## uncovered Ta(110) surface, reaction H2O → OH* + H* (dissociative adsorption), surface cell area 1.23 nm²
RPBE//r²SCAN+rVV10 results
remark: r2SCAN+rVV10 missed its lab check on barriers
activation energy from the adsorbed state: 0.21 eV
saddle-point energy relative to the separated reactants: 0.01 eV
activation energy for the back reaction: 2.41 eV

## gas-phase reaction Ti(NH2)(OMe)3 → Ti(OMe)3 + NH2
a collision-limit estimate on ωB97M-V//PBE0-D3(BJ) results
remark: not checked against measurements
upper-bound log10 k(p→∞) at 200 °C, with k in s⁻¹: -17.0
upper-bound log10 k(p→∞) at 300 °C, with k in s⁻¹: -10.8
upper-bound log10 k(p→∞) at 400 °C, with k in s⁻¹: -6.5

## reactant complex of the gas-phase protolysis Nb((CH3)3CN)(N(CH3)2)3 + CH3OH → Nb((CH3)3CN)(N(CH3)2)2(CH3O) + HN(CH3)2, 2S+1 = 1
ωB97M-V//ωB97X-D3(BJ) results
remark: not checked against measurements
298 K enthalpy referenced to the isolated reactants: -30.2 kJ/mol

## gaseous W(CO)4(PF3), name: tetracarbonyl(trifluorophosphine)tungsten
binary-encounter-Bethe (BEB) theory on G0W0 levels//ωB97X-D3(BJ) results
remark: not checked against measurements
electron-impact total ionization cross section (TICS) at 70 eV: 23.4 Å²
electron-impact total ionization cross section (TICS) at 100 eV: 23.8 Å²
electron-impact total ionization cross section (TICS) at 200 eV: 20.3 Å²
electron-impact total ionization cross section (TICS) at 500 eV: 12.7 Å²
electron-impact total ionization cross section (TICS) at 1000 eV: 7.87 Å²

## OsSi [Pm-3m], free-standing 0.42 nm thick (110) film, 2 atomic layers, 300 K, current along [001]
PBEsol + non-self-consistent spin-orbit coupling on rescaled r²SCAN geometries results
remark: not checked against measurements
width-normalised ballistic conductance for a chemical potential shift of -0.2 eV: 4.70 G₀/nm
width-normalised ballistic conductance for a chemical potential shift of -0.1 eV: 3.66 G₀/nm
width-normalised ballistic conductance for a chemical potential shift of +0.1 eV: 5.43 G₀/nm
width-normalised ballistic conductance for a chemical potential shift of +0.2 eV: 5.39 G₀/nm

## iridium segregated at the Mo(001)∥TiN(001) coincidence interface, substituting on the most compressed Mo site, one solute atom per 0.79 nm², matched at 8:9 surface cells, rotated by 45°, TiN strained by -0.7% and -0.7%
r²SCAN results
remark: not checked against measurements; an idealized interface, with no sites tried inside the TiN
ΔE_seg (bulk Mo substitutional reference, negative = exothermic segregation): -0.80 eV

## bare monoclinic ZrO2(001), etch step SF6(g) → F (on 2 Zr) + SF5 (on 1 O and 1 Zr) (SF6 breaking its S-F bond), 1.07 nm² cell
transition-state theory on RPBE//r²SCAN+rVV10 results
remark: not checked against measurements; a lower path may exist; the surface is metastable, as it has a lower form
log10(rate/s⁻¹) per free site, from the gas at 1 Torr and 25 °C: -18.8
log10(rate/s⁻¹) per free site, from the gas at 1 Torr and 250 °C: -9.2
log10(rate/s⁻¹) per free site, from the gas at 1 Torr and 600 °C: -3.8

## the gas-phase silylation Ta(CH3O)5 + Si2H6 → Ta(CH3O)4(SiH3) + SiH3OCH3
ωB97X-D3(BJ) results
length of the newly formed Ta–Si bond in the first product: 2.63 angstrom
first-product Mayer bond order for the newly created Ta–Si bond: 0.97
Hirshfeld partial charge on the Ta atom of the first product: 0.72 e
Si-O distance (new bond, second product): 1.65 angstrom
Mayer bond order of the new Si-O bond in the second product: 1.13
q_Hirshfeld(Si) in product 2: 0.38 e

## Cu [Fm-3m], solute Pb on the (111) surface, unreconstructed, with the A step (close-packed, with a square microfacet), on the vicinal (557) surface with terraces 12.4 Å wide, one Pb per 7.6 Å of step, relative to Pb in place of a top-layer Cu atom in the terrace's middle
r²SCAN+rVV10 on rescaled PBEsol geometries results
remark: not checked against measurements; sensitive to the k-mesh
substitutional site energy at a step-edge Cu position: -0.34 eV
site energy for substitution of a top-layer Cu atom at the foot of the step: 0.48 eV
site energy as a step-attached adatom (extra Cu atom referenced to the bulk): -0.26 eV
site energy as a terrace adatom (extra Cu atom referenced to the bulk): 0.36 eV

## hexagonal BN, complex of antisite N on the B sublattice and a C substitutional on B, at the measured lattice, charge -1, atom: C with 3 N at 1.28 to 1.42 Å, part of the defect
PBEsol ΔSCF on r²SCAN geometries results
remark: such values missed their lab check
C 1s core-level binding energy shift relative to substitutional C on the N site in charge state -1: 5.55 eV

## Mo/o-Hf₀.₅Zr₀.₅O₂/Mo stack in short circuit ((001)-oriented Pca2_1 film, (110)-oriented metal), 8 cation planes thick, ordered alloy, bcc Mo strained to fit the film, abrupt single-domain model, polarization counted from cubic fluorite, with 1 O added for each outermost cation at its top interface, polarized toward the top interface
LDA on r²SCAN+rVV10 geometries results
remark: not checked against measurements
Ez in the film (+z along the out-of-plane polarization): 0.1 MV/cm

## Si-I, complex of Cl at an interstitial site and substitutional S, charge 0, Cs symmetry, atom: the defect's Cl, with 1 Si as neighbours
r²SCAN results
Einstein wavenumber ν̃_E in the stiffest direction with the remaining atoms held fixed: 349 cm⁻¹
single-atom vibrational frequency along the axis of intermediate stiffness with all other atoms frozen: 141 cm⁻¹
Einstein-oscillator wavenumber ν̃_E for one atom vibrating along its axis of smallest force constant in an otherwise rigid lattice: 82 cm⁻¹

## a-InGaO (In:Ga = 1:2), Ga atom (bonded to 4 O at 1.78 to 1.84 Å), undefected host, quenched structure no. 7
r²SCAN with semicore states results
remark: such values missed their lab check; a learned potential made the glass
⁷¹Ga quadrupole coupling constant (C_Q): 10.5 MHz

## O interstitial near the amorphous Al₂O₃/bixbyite In₂O₃(001) interface, 0.0 Å into the amorphous Al2O3 from interface 2, bonded to 2 Al + 1 O at charge +2, bonded to 4 In at charge -2, Fermi level at the VBM of bixbyite In2O3, against O2 molecules
HISS results
remark: one site in one model; not converged with the cell's size; not checked against measurements
ΔHf (q = +2): -2.38 eV

## 4H-SiC(0001̄) with one H on each top C atom, after adsorbing 2.0 HF per nm², surface unit cell of 0.98 nm²
r²SCAN+rVV10 results
remark: a rebuilt layer, which a real surface needn't reach; from a provisional projection; on the hexagonally stacked one of this polytype's two terraces
mean ICOHP of the intact Si–C back bonds before modification, for surface Si bonded to 1 F of the added atoms: -7.27 eV
mean ICOHP per intact Si–C back bond in the modified surface, surface Si carrying 1 added F: -7.41 eV

## zinc telluride (ZnTe) [F4̄3m, No. 216], pure shear stress on the (111) plane in the [1̄1̄2] direction
HSE06 on r²SCAN geometries results
remark: the same calculation in r2SCAN missed its lab check
theoretical shear strength estimated at the r2SCAN peak-stress strain: 6.45 GPa

## reaction Ru(C2H5)Cp(CO)2* → Ru(cyclo[CCHCHCHCH])(C2H5)(CO)2* + H* on Ru(10-15) precovered with 11.8 H per nm², 1.69 nm² surface supercell
RPBE//rev-vdW-DF2 results
remark: only an estimate, as no saddle converged; it binds differently on the clean surface
difference in gas-referenced transition-state energy between the covered and clean surfaces (covered − clean): 1.70 eV

## wurtzite GaN [P6₃mc, No. 186], complex of F at an interstitial site and a Sn substitutional on Ga, charge +1, C1 symmetry, local vibrational mode: the 2nd highest of 3, in a phonon gap
RPBE at r²SCAN's lattice results
remark: its lab check passed, but had no case like this
harmonic frequency: 451 cm⁻¹

## oxidation of the Ge–Si bond in SiGe (modeled by the cluster GeH(OH)₂-SiH₃) by H₂O₂ combined with HF in aqueous solution, stepwise oxidation mechanism, with 3 additional explicit waters, etchant as a preformed complex at 1 M
ωB97M-V/SMD//B3LYP-D4 results
remark: this method missed its lab check; no saddle was found, so a constrained structure stands in for it
ΔG‡(TS2) with respect to the separated reactants for Si–O bond formation at 25 °C: 3.8 kJ/mol
ΔG(isolated reactants → Si–F cleavage TS4) at 25 °C: 24.1 kJ/mol

## Mo(110) (clean), band of the symmetric C-H stretch of CH3 bonded to O (one mode per cell) at the reacting site before the step OMe* → H2C=O* + H* (earlier: OMe is adsorbed alone), 1.1 nm² supercell
r²SCAN+rVV10 results
⟨d⟩ of the stretching bonds: 1.093 angstrom
bond-parallel Cartesian force constant k∥ between the two bonded atoms: 30.0 eV/Å²

## an O vacancy near the interface of monoclinic ZrO2(001) on amorphous SiO2, 0.6 Å into the amorphous SiO2 from interface 2, at a site bonded to 1 Si + 1 Zr
TASK results
remark: one site in one model; one charge is only metastable; the same calculation in HSE06 missed its lab check
thermodynamic transition level ε(-1/-2) referenced to the valence band maximum of monoclinic ZrO₂: 5.10 eV

## gaseous AlMe(NMe2)2, name: bis(dimethylamido)(methyl)aluminium
binary-encounter-Bethe (BEB) theory on G0W0 levels//ωB97X-D3(BJ) results
remark: not checked against measurements
electron-impact ionisation rate coefficient for Maxwellian electrons at kT = 2 eV: 8.3e-16 m³/s
electron-impact ionisation rate coefficient for Maxwellian electrons at kT = 3 eV: 5.7e-15 m³/s
electron-impact ionisation rate coefficient for Maxwellian electrons at kT = 5 eV: 3.4e-14 m³/s
electron-impact ionisation rate coefficient for Maxwellian electrons at kT = 10 eV: 1.7e-13 m³/s

## zinc blende GaSb [F4̄3m, No. 216], Sb-site vacancy, overall spin moment 1 μB when the defect charge is 0, 0 μB when it is -1
HISS + one-dimensional multiphonon theory with HSE06 coupling results
remark: one charge is never the lowest (negative U); the same atoms are lower as another defect; one vibration describes it poorly; from an extrapolated curve; near or past the s-wave limit, so it only shows fast capture; such values missed their lab check badly, and real capture can be far faster
direct MPE hole capture cross section at 300 K (initial charge -1): 2.5e-13 cm²

## gaseous AlO2, name: aluminium dioxide
binary-encounter-Bethe (BEB) theory on G0W0 levels//ωB97X-D3(BJ) results
remark: this method missed its lab check
total electron ionization (EI) cross-section maximum: 6.29 Å²